Computed values

Task: estimate the PET-MAD-S 1.6 (machine-learned potential) result for trigonal AlInPAs(11-20) (space group P3m1) (8.2-Å-thick slab).
Answer: surface energy γ 0.63 J/m^2